Calculated properties

compound	case	functional	remark	binding energy Eb of the silicon 2p3/2 level with respect to the vacuum level of the surface without adsorbates (calibrated to one measured line) [eV]	EB(Si 2p3/2) − EB(substrate Si 2p3/2) [eV]
Si(100)-(2×1):H with H–Si–Si–H dimers	surface Si atom (bonded to 3 Si, and to Hf of the adsorbate; 0.2 Å above the adsorbate-free surface's top heavy atom) beside the adsorbed product of the step Si-H* + Hf(NEt2)4 → Si-Hf(NEt2)3* + HNEt2, coverage 0.85 per nm²	HSE06 ΔSCF on r²SCAN+rVV10 geometries	its lab check passed, but had no case like this; the product may have lower forms	103.65	-0.26